Q: What does LAK ΔSCF on r2SCAN geometries give for a Ga atom (with a share of the trapped electrons; neighbours O at 1.89, 1.90 and 1.91 Å; nearest metal Zn at 2.49 Å; 3.44 Å from the defect) at interstitial H (charge -1; as a hydroxyl; nearest metals In at 2.5 Å, Zn at 2.6 Å, In at 2.8 Å, Zn at 2.8 Å and Zn at 2.8 Å) in InGaZnO4 (amorphous, low density, 4.75 g/cm³) (remark: not checked against measurements; a learned potential made the glass; metals trap two of the electrons, and in HSE06 such forms are almost never as stable as charge +1; includes a lasting rearrangement of the glass; without the cell's charged background, about 0.2 eV higher per unit of positive charge)?
A: The Ga 2p XPS binding energy shift vs. the mean over Ga atoms in the defect-free film is -1.07 eV.